First-principles data

tetragonal La4PdZn (P4/mcc), point defect In_Pd, sublattice concentration 1/4; HSE; substitutional energy: 1.25 eV
monoclinic Pb2CoTeO6 (C2/m), point defect Cr_Co, sublattice concentration 1/4; r2SCAN+rVV10 (remark: doubtful: the cell isn't fully relaxed); substitutional energy: -1.38 eV
hexagonal TaNb2VN4 (P-6m2), point defect W_V, sublattice concentration 1/4; WC (remark: doubtful: it includes the strain energy of another functional's geometry); substitutional energy: 1.21 eV
monoclinic Na2GeSe3 (P21/c), point defect S_Se (site 2 of 3), sublattice concentration 1/12; LDA (remark: doubtful: it includes the strain energy of another functional's geometry); substitutional energy: -0.31 eV
rhombohedral Co3Zn2Ge2 (R-3m), point defect Rh_Co (11-fold site), sublattice concentration 1/12; LDA (remark: doubtful: it includes the strain energy of another functional's geometry); substitutional energy: -0.24 eV
hexagonal Ba5Al5P (P-6m2), point defect Sr_Ba (9-fold site), sublattice concentration 1/15; r2SCAN+SOC; substitutional energy: 0.21 eV
Mg2C (Fm-3m), Se substituting for C, 1 in 16; AM05 (remark: doubtful: it includes the strain energy of another functional's geometry); substitutional energy: -0.67 eV
orthorhombic Al4PAs3 (Pmn21), point defect Ti_Al (site 3 of 4), sublattice concentration 1/16; r²SCAN; substitutional energy: 0.78 eV
Al7P2As3Sb2 (R3m), Si substituting for P (site 2 of 2), 1 in 8; MACE-MPA-0 (machine-learned potential); substitutional energy: 1.63 eV
Gd2Ni12As7 (P-6), Y substituting for Gd (15-fold site), 1 in 4; r²SCAN; substitutional energy: -0.14 eV
tetragonal Sr4As2Te (I41/amd), point defect Se_As, sublattice concentration 1/8; r2SCAN+D3(BJ)+SOC; substitutional energy: -0.85 eV
monoclinic Sc3In2GaN6 (Pm), point defect Zr_Sc (site 3 of 3), sublattice concentration 1/12; r²SCAN (remark: doubtful); substitutional energy: 0.79 eV
fct CoPt, point defect Ta_Co, sublattice concentration 1/16; GGA-PBEsol; substitutional energy: -1.81 eV
S (P32), Pt substituting for S (site 1 of 2), 1 in 27; HSE06+D3(BJ); substitutional energy: 0.99 eV
K2SnZrSe4 (P2/m), In substituting for Zr, 1 in 4; PET-MAD-S 1.6+D3(BJ) (machine-learned potential); substitutional energy: 2.78 eV
LaIrSiP (P4/nmm), Cu substituting for Ir, 1 in 8; HSE; substitutional energy: 2.34 eV